Crystal & Symmetry & Functional & Average distance from Pb to its 4 nearest neighbors [Å] \\
\hline
SnPbGe2 & Pm & DFT-r2SCAN & 2.819 \\
Pb2GeSi3N8 & Pm & DFT-PBE & 2.137 \\
PbSnGe2F8 & P1 & rVV10 & 2.460 \\